| Formula | Symmetry | Functional | Result |
|---|---|---|---|
| β-BaV2(P2O7)2 | - | r2SCAN+U | bulk modulus 56 GPa |
| ErNi2B2 | C2/c | r2SCAN | product of resistivity and electron mean free path along the least favourable axis 24.2 ×10⁻¹⁶ Ω m² |
| La2RuIr3 | P63/mmc, No. 194 | r2SCAN | ΔEf -0.61 eV atom⁻¹ |
| LaYAu2Ga2 | P-3m1, No. 164 | r2SCAN | bare Drude plasma energy 3.74 eV; minimum unscreened plasma energy over polarizations 3.57 eV; ħω of the lowest plasmon 12.54 eV; −ε′/ε″ (633 nm) 0.11; solar absorptance of an opaque sample 46 %; visible transmittance T_vis at a film thickness of 10 nm 32 % |
| Ba3Fe2RhO9 | P63mc, No. 186 | r2SCAN+U | Ba 5p orbital occupancy per atom 5.9; occupied Ba 5p band center relative to the valence band maximum -10.68 eV; Fe 3d orbital occupancy per atom 5.7; occupied Fe 3d band center relative to the valence band maximum -5.25 eV; Rh 4d orbital occupancy per atom 6.6; occupied Rh 4d band center relative to the valence band maximum -4.72 eV |
| ScMg2Zn | Cmcm, No. 63 | r2SCAN | Fermi-level DOS projected onto Sc 3d orbitals (per eV per Sc atom) 1.37; Fermi-level DOS projected onto Zn 3d orbitals (per eV per Zn atom) 0.010 |
| SrZnGe | P-6m2, No. 187 | r2SCAN | ε2 at 0.5 eV excluding the intraband (Drude) term 13; ε2 at 0.75 eV excluding the intraband (Drude) term 9.4; ε2 at 1 eV excluding the intraband (Drude) term 3.9; ε2 at 1.25 eV excluding the intraband (Drude) term 11; ε2 at 1.5 eV excluding the intraband (Drude) term 12; ε2 at 2 eV excluding the intraband (Drude) term 21 |
| C12H8Eu2N4O14 | C2/c, No. 15 | r2SCAN+rVV10 | energy separation between the spin-up and spin-down valence band maxima 0.03 eV; onset of opposite-spin states above the bottom of the conduction band 3.10 eV |
| BiCdO2I | P21/m | r2SCAN+SOC | valence-band spin-splitting energy 0.00 meV; k-linear spin-splitting coefficient of the valence band 0.00 eV Å; energy separation of the spin-split conduction bands 0.00 meV; spin-splitting coefficient α for conduction electrons 0.00 eV Å |
| Gd3CuO6 | P-1, No. 2 | HSE06 | calculated minimum direct band gap 2.50 eV |
| Y2ZrInO | P4/mmm, No. 123 | r2SCAN | product of resistivity and electron mean free path along the least favourable axis 20.5 ×10⁻¹⁶ Ω m² |
| Er5Mo2O12 | C2, No. 5 | r2SCAN+U | ΔEf -3.41 eV atom⁻¹ |
| Cs5NiAs2 | Cmcm, No. 63 | r2SCAN+rVV10 | mean Bader charge on cesium atoms 0.64 e; mean Bader charge on nickel atoms -0.25 e; mean Bader charge on arsenic atoms -1.48 e |
| Rb2RhNp2S6 | C2/m | r2SCAN+rVV10 | minimum rhodium–sulfur bond distance d_min 2.46 Å; minimum neptunium–sulfur bond distance d_min 2.71 Å; minimum rubidium–sulfur bond distance d_min 3.28 Å |
| LaYRh4 | F-43m, No. 216 | r2SCAN | Fermi-level DOS projected onto La 5d orbitals (per eV per La atom) 0.38; Fermi-level DOS projected onto La 4f orbitals (per eV per La atom) 0.031; Fermi-level DOS projected onto Y 4d orbitals (per eV per Y atom) 0.18; Fermi-level DOS projected onto Rh 4d orbitals (per eV per Rh atom) 0.46 |
| Li2CeCoO4 | I-42m, No. 121 | r2SCAN+U | Vzz at the Li nucleus 0.30 ×10²¹ V/m²; Li quadrupolar asymmetry parameter ηQ 0.00; abs(CQ) for Li 0.292 MHz; highest nuclear quadrupole resonance frequency of lithium 0.146 MHz; Vzz at the Co nucleus 6.66 ×10²¹ V/m²; Co quadrupolar asymmetry parameter ηQ 0.00 |